Simulation summary

3C-CSi, B_{Si}-B_{C} complex, 3C polytype, charge +1, spin 1/2, about Cs symmetry, nucleus: Si with 3 C at 1.85 to 1.88 Å and 1 B at 1.99 Å, 1.99 Å from the atom with the most spin, mean of 2 alike by HSE06 (remark: probably depends on the cell's size; the isotropic part lacks core polarization) => isotropic ²⁹Si hyperfine coupling a 11.1 MHz, axial ²⁹Si hyperfine coupling b (A∥ = a + 2b) -12.8 MHz